[PBE] BaAu2O4 [#88]: total magnetic moment per atom = 0.0 μB per atom